Ir segregant at the Σ3 (111)[1-10] STGB in bcc Mo (one solute atom per 0.69 nm²) was studied in RPBE (remark: the same calculation in r2SCAN missed its lab check), where its solute segregation energy to the lowest-energy site from a substitutional site in bulk Mo (negative if bound) equals -1.35 eV.